First-principles data

According to optB86b-vdW+U, nickel oxide (NiO2) (P63mc, no. 186) (+1.5% biaxial strain in the (0001) plane) has an energy relative to the unstrained cell of 5.153 meV/atom and a mean in-plane stress, positive in tension of 5.875 GPa.

According to r2SCAN+rVV10, In6NP4As (R3, no. 146) (+2% biaxial strain in the (0001) plane, other dimensions held) has an energy relative to the unstrained cell of 10.15 meV/atom and a mean in-plane stress, positive in tension of 3.233 GPa.